Simulation summary

| crystal | symmetry | system | functional | remark | result |
|---|---|---|---|---|---|
| amorphous InGaZnO_x (In/Ga/Zn molar ratio 3/1/1) | - | O atom (bonded to 1 In, 1 Ga and 1 Zn at 1.88 to 2.06 Å), defect-free, melt-quenched sample 1 | LAK on r2SCAN geometries | such values missed their lab check; a learned potential made the glass | ¹⁷O NMR quadrupolar coupling parameter C_Q 2.79 MHz |
| amorphous SiO2 with 4.1 OH per nm² | - | etch step (*O)2SiF2 + HF(g) → (*O)SiF3 + *OH (HF breaking the Si-O back bond, with a neighbouring group of the surface as the proton's relay), at a site where one Si atom starts bonded to F at 1.58, F at 1.58, O at 1.59, O at 1.61 Å, 1.45 nm² cell | transition-state theory on ωB97M-V//r2SCAN+rVV10 | r2SCAN+rVV10 missed its lab check on barriers; one patch of a glass that a learned potential made; one site of one small amorphous model; the surface is metastable, as it has a lower form | common logarithm of the reaction frequency per free site in s⁻¹ at 25 °C, gas supplied at 1 Torr -31.0; common logarithm of the reaction frequency per free site in s⁻¹ at 250 °C, gas supplied at 1 Torr -16.7; common logarithm of the reaction frequency per free site in s⁻¹ at 600 °C, gas supplied at 1 Torr -9.1; log10(k/s⁻¹) from the adsorbed state at 25 °C -29.5; log10(k/s⁻¹) from the adsorbed state at 250 °C -11.5; log10(k/s⁻¹) from the adsorbed state at 600 °C -2.0 |
| RhAl | Pm-3m | free-standing 0.42 nm thick (110) film, 2 atomic layers, 300 K, current along [1-10] | RPBE on rescaled r2SCAN geometries | not checked against measurements | G_ball/W (ΔE_F = -0.2 eV) 4.90 G₀/nm; G_ball/W (ΔE_F = -0.1 eV) 5.24 G₀/nm; G_ball/W (ΔE_F = +0.1 eV) 6.02 G₀/nm; G_ball/W (ΔE_F = +0.2 eV) 6.74 G₀/nm |
| monoclinic hafnium oxide | P2_1/c, monoclinic | W incorporated on the Hf sublattice, lowest-energy configuration for each charge state | r2SCAN | the supercell may bias an open shell's anisotropy; not checked against measurements | dΔE_f/dε for (001) in-plane biaxial strain (positive in tension), q = +1, ε_F = 0 at the VBM 109 meV/%; strain derivative of the defect formation energy under uniaxial tension along [100], charge state +1, Fermi level at the VBM 64 meV/% |
| CH3NH* dissociation into CH3* + NH* on the nitrogen-terminated (10-11) surface of ε-TaN | - | - | harmonic transition-state theory on optB88-vdW//rev-vdW-DF2 | the same calculation in rev-vdW-DF2 missed its lab check on barriers | log₁₀ of the forward rate constant k_f (s⁻¹) at 200 °C 0.0; log₁₀ of the forward rate constant k_f (s⁻¹) at 300 °C 2.3; log₁₀ of the forward rate constant k_f (s⁻¹) at 400 °C 3.9; 300 °C reverse rate constant per site at unit coverages, log10(k/s⁻¹) -8.3 |
| amorphous InGaZnO_x (In/Ga/Zn molar ratio 5/1/6) | - | Zn atom (bonded to 4 O; 3.18 Å from the defect) at an O vacancy holding two H (charge +2; as one H on metal and a hydroxyl; the missing O was bonded to 3 In; nearest metals In at 2.0 Å, In at 2.3 Å, In at 2.6 Å, In at 2.9 Å and In at 3.3 Å) | HSE06 on r2SCAN geometries | such values missed their lab check; a learned potential made the glass | ⁶⁷Zn quadrupolar coupling constant C_Q -10.7 MHz |
| cubic ruthenium aluminide (RuAl) | Pm-3m, cubic | unsupported (111) film with a thickness of 1.12 nm, made, 13 atomic layers, Al-terminated on both sides, ordered Cl adlayer of 6.5 atoms/nm² on the top surface, T = 300 K, transport along [10-1], projected onto atomic spheres | r2SCAN | - | G_ads/G_total (ballistic, adsorbed Cl) 1.2 %; G_layer/G_total (ballistic, layer 1 from the top, Al) 1.2 %; G_layer/G_total (ballistic, layer 2 from the top, Ru) 18.1 %; G_layer/G_total (ballistic, layer 3 from the top, Al) 0.8 %; G_layer/G_total (ballistic, layer 4 from the top, Ru) 14.2 %; G_layer/G_total (ballistic, layer 5 from the top, Al) 0.3 % |
| underdense amorphous InGaZnO4 of density 5.53 g/cm³ | - | O atom (bonded to 1 In, 1 Ga and 1 Zn; 3.11 Å from the defect) at an O vacancy holding two H (charge 0; as two H on metals; the missing O was bonded to 1 In and 2 Ga; nearest metals Ga at 1.6 Å, In at 2.2 Å, Ga at 2.5 Å, Zn at 2.9 Å and Ga at 3.6 Å) | r2SCAN | not checked against measurements; a learned potential made the glass; with the core hole its sign may differ | initial-state O 1s core-level binding energy shift relative to the O average in the defect-free film -0.26 eV; O 1s BE shift (initial state only, same atom, defective minus pristine) -0.21 eV |
| gas-phase dissociative electron attachment e⁻ + ZnCpEt → ZnCp + C2H5⁻ | - | - | ωB97M-V//ωB97X-D3(BJ) | not checked against measurements | thermodynamic threshold energy at 0 K 3.07 eV |
| the gas-phase ion-pair formation e⁻ + Mg(EtCp) → Mg⁺ + EtCp⁻ + e⁻ | - | - | B2GP-PLYP-D3(BJ)//ωB97X-D3(BJ) | not checked against measurements | thermodynamic threshold energy at 0 K 7.71 eV |
| clean Si(001)-(2×1) surface, ε_xx = ε_yy = +1.5% | - | reaction SiH3CH3(g) → SiH2CH3* + H* (dissociative adsorption) at the two atoms of one dimer (bare Si and bare Si), surface cell area 2.44 nm² | r2SCAN+rVV10 | not checked against measurements | pre-reaction adsorption energy, negative when bound -0.58 eV; ΔE_rxn from the separated reactants to the product -2.38 eV |
| reaction MoH2Cp2* + H* → MoHCp2* + H2* on Mo(110) precovered with 4.6 H per nm² | - | 1.75 nm² surface supercell | r2SCAN+rVV10//rev-vdW-DF2 | the same calculation in rev-vdW-DF2 missed its lab check on clean surfaces' barriers; only an estimate, as no saddle converged; the clean surface's value is doubtful; the clean surface's cell may differ in width | transition-state energy relative to that on the clean surface, both referenced to the gas phase -0.93 eV |
| the gas-phase reaction CH3CH2OH + Si(OCH3)(OSiH3)3 → CH3OH + Si(OSiH3)3(OCH2CH3) | - | second reactant: a molecular model of a methoxy group; surface modeled: silica | PBE0-D3(BJ)//ωB97X-D3(BJ) | not checked against measurements | enthalpy of the singlet transition state relative to the separated reactants at 298 K 63.7 kJ mol⁻¹ |
| a 4-atom Mo cluster on monolayer h-BN | - | unreacted with the surface | PBEsol | the same calculation in r2SCAN+rVV10 missed its lab check; the flat form isn't level | energy of the heaped or upright form less the flat-lying form -0.54 eV |
| Al2O3/In0.5Ga0.5As(001) stack (cation-terminated substrate) | - | O atom (bonded to 3 Al at 1.77 to 1.92 Å; 5.5 Å from the defect's centre; 5.2 Å into the amorphous Al2O3 from the interface) at an O vacancy (charge 0; 5.8 Å into the amorphous Al2O3 from the interface) in a stack | HSE06 ΔSCF | atoms' shifts narrowly missed their lab check; one small model of the interface; the alloy is an ordered stand-in; not converged with the cell's size | O 1s core-level shift with respect to the mean binding energy in the interior of a-Al2O3 without the defect 0.01 eV |
| beta-Si3N4 | P63/m | vacancy of N next to a vacancy of Si, charge +1, spin 1, on the N site with 3 Si at a mean 1.73 Å, about C1 symmetry, nucleus: Si with 4 N at 1.69 to 1.74 Å, 1.69 Å from the atom with the most spin | PBEsol on HSE06 geometries | - | integrated spin magnetization in the atom's Voronoi volume 0.013 electrons |